Computed values

| compound | space group | theory | remark | result |
|---|---|---|---|---|
| La9YMg2 | P4/mmm, #123 | DFT-r2SCAN | metallic, and in good metals electrons carry most of the heat | bulk over shear modulus 1.53; longitudinal sound speed 3.03 km/s; transverse sound speed 1.79 km/s; mean sound speed 1.98 km/s; Debye temperature 180 K; minimum lattice thermal conductivity 0.34 W/(m K) |
| Lu2Cu2O2SeS | P4mm | DFT-r2SCAN | - | electron mass (in the ab plane) 0.26 m_e; electron mass (along c) 0.45 m_e |
| GaPaF6 | Fm-3m, #225 | DFT-HSE06 | - | computed least direct gap 3.80 eV; computed band gap with spin-orbit coupling 3.72 eV; computed least direct gap with spin-orbit coupling 3.72 eV |
| Na2Se2 | P63/mmc, #194 | r²SCAN+rVV10 | - | bulk modulus 26 GPa |
| K4Ru2OBr10 | I4/mmm | r²SCAN+rVV10 | - | nearest neighbours (Ru–O) 1.79 Å; nearest neighbours (Ru–Br) 2.49 Å; nearest neighbours (K–Br) 3.29 Å |
| La7Pt2Te2 | Imm2, #44 | DFT-r2SCAN | - | mean Bader basin volume (La) 28.5 Å³; mean Bader basin volume (Pt) 35.9 Å³; mean Bader basin volume (Te) 41.6 Å³ |
| In4Ga2Bi | Cmmm, #65 | DFT-r2SCAN | elastically unstable | elastic constant (C11) 61.4 GPa; elastic constant (C12) 39.1 GPa; elastic constant (C13) 28.8 GPa; elastic constant (C22) 67.8 GPa; elastic constant (C23) 34.4 GPa; elastic constant (C33) 53.3 GPa |
| LiPdAl2 | Fm-3m, #225 | DFT-r2SCAN | - | permittivity at 633 nm (ε1) -0.86; permittivity at 633 nm (ε2) 2.5 |